Relaxed structures from a DFT study of Ta(CH3) adsorbed on Al-terminated Al3Ta(110) precovered with 17.9 Ta per nm²

They can include metastable forms and reference structures, such as a clean host or a free molecule. Learned potentials proposed many of the starting structures, and made any amorphous part.

A slab (Al66CH3Ta44), relaxed in rev-vdW-DF2 with the first 48 atoms held:
114
Lattice="10.8783 0 0 -2.7196 12.8247 0 0 0 27.5" pbc="T T F"
Al 1.36 2.138 6
Al 4.079 2.138 6
Al 6.799 2.138 6
Al 9.518 2.138 6
Al -1.36 6.412 6
Al 1.36 6.412 6
Al 4.079 6.412 6
Al 6.799 6.412 6
Al -1.36 10.687 6
Al 1.36 10.687 6
Al 4.079 10.687 6
Al 6.799 10.687 6
Al 0 0 7.36
Ta 2.72 0 7.36
Al 5.439 0 7.36
Ta 8.159 0 7.36
Ta 0 4.275 7.36
Al 2.72 4.275 7.36
Ta 5.439 4.275 7.36
Al 8.159 4.275 7.36
Al 0 8.55 7.36
Ta 2.72 8.55 7.36
Al 5.439 8.55 7.36
Ta 8.159 8.55 7.36
Al 1.36 2.138 8.72
Al 4.079 2.138 8.72
Al 6.799 2.138 8.72
Al 9.518 2.138 8.72
Al -1.36 6.412 8.72
Al 1.36 6.412 8.72
Al 4.079 6.412 8.72
Al 6.799 6.412 8.72
Al -1.36 10.687 8.72
Al 1.36 10.687 8.72
Al 4.079 10.687 8.72
Al 6.799 10.687 8.72
Ta 0 0 10.079
Al 2.72 0 10.079
Ta 5.439 0 10.079
Al 8.159 0 10.079
Al 0 4.275 10.079
Ta 2.72 4.275 10.079
Al 5.439 4.275 10.079
Ta 8.159 4.275 10.079
Ta 0 8.55 10.079
Al 2.72 8.55 10.079
Ta 5.439 8.55 10.079
Al 8.159 8.55 10.079
Al 1.364 2.135 11.449
Al -1.362 10.684 11.437
Al 1.359 10.691 11.44
Al 4.078 10.688 11.443
Al 6.795 10.685 11.44
Al 4.083 2.138 11.452
Al 6.799 2.145 11.468
Al 9.518 2.138 11.452
Al 1.364 6.415 11.45
Al 4.083 6.411 11.452
Al 6.799 6.404 11.469
Al 9.518 6.411 11.452
Al 5.431 0.013 12.779
Ta 8.149 0.003 12.788
Al 10.87 0.001 12.771
Ta 0.011 4.275 12.795
Al 2.722 4.275 12.771
Ta 5.449 4.275 12.837
Al 8.172 4.274 12.815
Al -0.009 8.548 12.772
Al 5.432 8.538 12.777
Ta 8.149 8.541 12.787
Ta 2.715 8.556 12.782
Ta -0.005 12.823 12.779
Al 1.412 2.132 14.229
Al 4.126 2.112 14.211
Al 9.565 2.134 14.219
Al -1.314 6.414 14.219
Al 1.412 6.417 14.232
Al 4.126 6.436 14.209
Al -1.322 10.674 14.177
Al 1.396 10.706 14.186
Al 4.112 10.672 14.19
Al 6.835 10.697 14.18
Al 6.851 2.16 14.282
Al 6.852 6.389 14.284
Ta 2.832 4.275 15.459
Ta 0.083 8.611 15.467
Ta 5.519 8.575 15.488
Ta -2.64 12.768 15.464
Ta 2.805 12.8 15.493
Ta 8.262 4.27 15.571
Ta 2.771 8.583 15.645
Ta 8.2 8.597 15.645
Ta 0.056 12.787 15.644
Ta 5.478 12.776 15.641
Ta 0.093 4.276 15.666
Ta 5.515 4.274 15.74
Ta 4.015 2.146 17.039
Ta 9.377 2.068 17.037
Ta 4.004 6.403 17.035
Ta 9.362 6.466 17.034
Ta 6.773 10.54 17.049
Ta -1.385 10.855 17.047
Ta 1.232 2.015 17.091
Ta 6.701 1.968 17.14
Ta 1.213 6.544 17.096
Ta 6.688 6.588 17.138
Ta 1.335 10.518 17.051
Ta 4.056 10.838 17.054
Ta 2.229 4.28 18.206
Ta -0.467 4.27 18.286
C 1.064 4.269 20.174
H -0.002 4.206 20.525
H 1.535 3.378 20.634
H 1.454 5.179 20.667

A slab (Al66CH3Ta44), relaxed in rev-vdW-DF2 with the first 48 atoms held:
114
Lattice="10.8783 0 0 -2.7196 12.8247 0 0 0 27.5" pbc="T T F"
Al 1.36 2.138 6
Al 4.079 2.138 6
Al 6.799 2.138 6
Al 9.518 2.138 6
Al -1.36 6.412 6
Al 1.36 6.412 6
Al 4.079 6.412 6
Al 6.799 6.412 6
Al -1.36 10.687 6
Al 1.36 10.687 6
Al 4.079 10.687 6
Al 6.799 10.687 6
Al 0 0 7.36
Ta 2.72 0 7.36
Al 5.439 0 7.36
Ta 8.159 0 7.36
Ta 0 4.275 7.36
Al 2.72 4.275 7.36
Ta 5.439 4.275 7.36
Al 8.159 4.275 7.36
Al 0 8.55 7.36
Ta 2.72 8.55 7.36
Al 5.439 8.55 7.36
Ta 8.159 8.55 7.36
Al 1.36 2.138 8.72
Al 4.079 2.138 8.72
Al 6.799 2.138 8.72
Al 9.518 2.138 8.72
Al -1.36 6.412 8.72
Al 1.36 6.412 8.72
Al 4.079 6.412 8.72
Al 6.799 6.412 8.72
Al -1.36 10.687 8.72
Al 1.36 10.687 8.72
Al 4.079 10.687 8.72
Al 6.799 10.687 8.72
Ta 0 0 10.079
Al 2.72 0 10.079
Ta 5.439 0 10.079
Al 8.159 0 10.079
Al 0 4.275 10.079
Ta 2.72 4.275 10.079
Al 5.439 4.275 10.079
Ta 8.159 4.275 10.079
Ta 0 8.55 10.079
Al 2.72 8.55 10.079
Ta 5.439 8.55 10.079
Al 8.159 8.55 10.079
Al 1.356 2.139 11.449
Al -1.359 6.409 11.44
Al 1.362 6.416 11.437
Al 4.083 6.415 11.44
Al 6.801 6.411 11.443
Al 4.08 2.136 11.452
Al 6.799 2.13 11.468
Al 9.515 2.136 11.452
Al -1.363 10.684 11.45
Al 1.361 10.688 11.452
Al 4.079 10.696 11.469
Al 6.795 10.688 11.451
Ta 2.709 0 12.795
Al 5.426 0.001 12.815
Ta 8.149 0 12.837
Al 10.876 -0.001 12.771
Ta 0.005 4.277 12.778
Al 2.728 4.274 12.771
Ta 5.449 4.272 12.787
Al 8.167 4.262 12.779
Ta 8.163 8.543 12.782
Al 0.009 8.552 12.772
Ta 2.73 8.558 12.786
Al 5.446 8.562 12.777
Al 1.308 2.143 14.229
Al 4.034 2.141 14.219
Al 9.472 2.163 14.21
Al 1.323 6.425 14.177
Al 4.044 6.404 14.18
Al 6.767 6.428 14.19
Al 9.483 6.394 14.186
Al -1.411 10.683 14.232
Al 1.315 10.685 14.219
Al 6.753 10.663 14.208
Al 6.747 2.115 14.282
Al 4.027 10.71 14.284
Ta 10.767 0 15.458
Ta 2.642 4.332 15.463
Ta 8.076 4.299 15.494
Ta -0.081 8.489 15.467
Ta 5.361 8.525 15.488
Ta 5.336 0.004 15.572
Ta -0.053 4.312 15.644
Ta 5.402 4.326 15.64
Ta 2.68 8.502 15.644
Ta 8.11 8.517 15.644
Ta 2.627 0.001 15.666
Ta 8.083 0.001 15.739
Ta 9.588 2.127 17.039
Ta 4.225 2.211 17.037
Ta 1.388 6.245 17.047
Ta 4.106 6.558 17.049
Ta 1.517 10.633 17.034
Ta 6.876 10.696 17.036
Ta 1.493 2.263 17.092
Ta 6.9 2.305 17.139
Ta 6.825 6.263 17.054
Ta -1.333 6.579 17.051
Ta 4.193 10.513 17.138
Ta -1.212 10.557 17.095
Ta -2.224 12.82 18.205
Ta 3.191 0.006 18.284
C -1.058 12.822 20.174
H 2.728 0.008 20.525
H -1.48 11.916 20.649
H 1.223 0.895 20.65

A slab (Al66CH3Ta44), relaxed in rev-vdW-DF2 with the first 48 atoms held:
114
Lattice="10.8783 0 0 -2.7196 12.8247 0 0 0 27.5" pbc="T T F"
Al 1.36 2.138 6
Al 4.079 2.138 6
Al 6.799 2.138 6
Al 9.518 2.138 6
Al -1.36 6.412 6
Al 1.36 6.412 6
Al 4.079 6.412 6
Al 6.799 6.412 6
Al -1.36 10.687 6
Al 1.36 10.687 6
Al 4.079 10.687 6
Al 6.799 10.687 6
Al 0 0 7.36
Ta 2.72 0 7.36
Al 5.439 0 7.36
Ta 8.159 0 7.36
Ta 0 4.275 7.36
Al 2.72 4.275 7.36
Ta 5.439 4.275 7.36
Al 8.159 4.275 7.36
Al 0 8.55 7.36
Ta 2.72 8.55 7.36
Al 5.439 8.55 7.36
Ta 8.159 8.55 7.36
Al 1.36 2.138 8.72
Al 4.079 2.138 8.72
Al 6.799 2.138 8.72
Al 9.518 2.138 8.72
Al -1.36 6.412 8.72
Al 1.36 6.412 8.72
Al 4.079 6.412 8.72
Al 6.799 6.412 8.72
Al -1.36 10.687 8.72
Al 1.36 10.687 8.72
Al 4.079 10.687 8.72
Al 6.799 10.687 8.72
Ta 0 0 10.079
Al 2.72 0 10.079
Ta 5.439 0 10.079
Al 8.159 0 10.079
Al 0 4.275 10.079
Ta 2.72 4.275 10.079
Al 5.439 4.275 10.079
Ta 8.159 4.275 10.079
Ta 0 8.55 10.079
Al 2.72 8.55 10.079
Ta 5.439 8.55 10.079
Al 8.159 8.55 10.079
Al 1.355 2.143 11.45
Al 9.515 2.139 11.447
Al 1.362 6.413 11.441
Al 4.081 6.414 11.443
Al 6.798 6.411 11.443
Al 9.518 6.409 11.441
Al 6.795 10.688 11.445
Al 4.079 2.136 11.451
Al 6.798 2.134 11.467
Al -1.364 10.682 11.45
Al 1.359 10.689 11.451
Al 4.077 10.693 11.466
Ta 2.697 -0.001 12.799
Al 5.416 0.001 12.813
Ta 8.148 0.003 12.827
Al 10.87 0.006 12.765
Ta 0.001 4.275 12.783
Al 2.723 4.268 12.777
Ta 5.443 4.276 12.789
Al 8.159 4.261 12.779
Al 0.002 8.547 12.776
Ta 8.157 8.543 12.774
Ta 2.722 8.557 12.792
Al 5.436 8.564 12.777
Al 4.088 2.127 14.209
Al 1.358 2.157 14.233
Al 9.511 2.156 14.204
Al -1.34 6.403 14.188
Al 1.379 6.405 14.186
Al 4.096 6.409 14.187
Al 6.818 6.418 14.192
Al -1.355 10.667 14.227
Al 1.357 10.697 14.218
Al 6.798 10.677 14.194
Al 6.791 2.141 14.271
Al 4.076 10.693 14.262
Ta 8.136 12.821 15.447
Ta 2.76 4.307 15.48
Ta 8.188 4.309 15.496
Ta 0.034 8.482 15.479
Ta 5.462 8.545 15.495
Ta 8.179 8.536 15.634
Ta 2.713 12.815 15.56
Ta 2.691 0.005 15.698
Ta 8.159 -0.001 15.714
Ta 0.023 4.278 15.672
Ta 5.492 4.325 15.662
Ta 2.762 8.507 15.665
Ta 4.253 2.206 17.043
Ta 9.587 2.206 17.042
Ta 1.355 6.42 17.049
Ta 1.53 10.558 17.049
Ta 6.869 10.588 17.023
Ta 6.925 2.218 17.111
Ta 4.072 6.372 17.052
Ta 9.511 6.4 17.053
Ta 6.785 6.491 17.062
Ta -1.175 10.578 17.122
Ta 4.189 10.698 17.119
Ta 1.508 2.237 17.152
Ta -2.298 12.764 18.072
Ta 0.477 12.758 18.289
C 3.069 2.348 19.089
H 2.126 2.938 19.259
H 3.874 3.093 19.284
H 3.094 1.655 19.964

A slab (Al66Ta43), relaxed in rev-vdW-DF2 with the first 48 atoms held:
109
Lattice="10.8783 0 0 -2.7196 12.8247 0 0 0 27.5" pbc="T T F"
Al 1.36 2.138 6
Al 4.079 2.138 6
Al 6.799 2.138 6
Al 9.518 2.138 6
Al -1.36 6.412 6
Al 1.36 6.412 6
Al 4.079 6.412 6
Al 6.799 6.412 6
Al -1.36 10.687 6
Al 1.36 10.687 6
Al 4.079 10.687 6
Al 6.799 10.687 6
Al 0 0 7.36
Ta 2.72 0 7.36
Al 5.439 0 7.36
Ta 8.159 0 7.36
Ta 0 4.275 7.36
Al 2.72 4.275 7.36
Ta 5.439 4.275 7.36
Al 8.159 4.275 7.36
Al 0 8.55 7.36
Ta 2.72 8.55 7.36
Al 5.439 8.55 7.36
Ta 8.159 8.55 7.36
Al 1.36 2.138 8.72
Al 4.079 2.138 8.72
Al 6.799 2.138 8.72
Al 9.518 2.138 8.72
Al -1.36 6.412 8.72
Al 1.36 6.412 8.72
Al 4.079 6.412 8.72
Al 6.799 6.412 8.72
Al -1.36 10.687 8.72
Al 1.36 10.687 8.72
Al 4.079 10.687 8.72
Al 6.799 10.687 8.72
Ta 0 0 10.079
Al 2.72 0 10.079
Ta 5.439 0 10.079
Al 8.159 0 10.079
Al 0 4.275 10.079
Ta 2.72 4.275 10.079
Al 5.439 4.275 10.079
Ta 8.159 4.275 10.079
Ta 0 8.55 10.079
Al 2.72 8.55 10.079
Ta 5.439 8.55 10.079
Al 8.159 8.55 10.079
Al 1.359 2.139 11.448
Al 9.517 2.141 11.447
Al -1.359 6.411 11.448
Al 1.362 6.414 11.446
Al 4.081 6.413 11.449
Al -1.361 10.686 11.448
Al 6.798 10.682 11.448
Al 4.079 2.138 11.456
Al 6.799 2.138 11.455
Al 6.799 6.412 11.452
Al 1.359 10.688 11.455
Al 4.08 10.686 11.455
Al 0.001 0 12.748
Ta 2.71 0.001 12.816
Al 5.435 -0.001 12.775
Ta 8.16 -0.001 12.81
Ta 0.006 4.277 12.793
Al 2.727 4.274 12.777
Ta 5.44 4.274 12.798
Al 8.164 4.276 12.781
Al 5.445 8.546 12.782
Ta 8.165 8.546 12.796
Al 0.006 8.553 12.776
Ta 2.721 8.553 12.796
Al 1.324 2.12 14.208
Al 4.037 2.146 14.239
Al 6.755 2.129 14.223
Al 9.48 2.165 14.203
Al 1.328 6.428 14.204
Al 4.046 6.406 14.21
Al 6.765 6.425 14.218
Al 9.484 6.392 14.211
Al -1.395 10.704 14.21
Al 1.318 10.68 14.237
Al 4.035 10.696 14.223
Al 6.761 10.658 14.205
Ta 10.771 0 15.433
Ta 5.365 0 15.459
Ta 2.653 4.313 15.477
Ta 8.079 4.276 15.495
Ta -0.066 8.512 15.475
Ta 5.361 8.548 15.498
Ta 8.074 0 15.665
Ta -0.051 4.276 15.662
Ta 5.39 4.282 15.676
Ta 2.671 8.549 15.677
Ta 8.11 8.543 15.667
Ta 2.643 0 15.768
Ta 1.406 6.272 17.045
Ta -1.307 6.554 17.048
Ta 4.132 6.568 17.05
Ta 4.235 1.962 17.072
Ta 9.631 1.978 17.053
Ta 1.513 2.331 17.073
Ta 6.892 2.277 17.066
Ta 6.858 6.252 17.052
Ta -1.209 10.492 17.075
Ta 4.171 10.551 17.066
Ta 6.914 10.85 17.053
Ta 1.512 10.867 17.072
Ta 0.817 0.001 18.034
